First-principles data

1. 1,3-dimethylimidazol-2-ylidene adsorbed on bare W(110), coverage 0.88 per nm², intact: rev-vdW-DF2 shortest bond from adsorbate C to surface W 2.12 Å